Simulation summary

With GAM, we obtain for Pd2LaSr in P4/mmm, no. 123 an E_f of -0.53 eV/atom.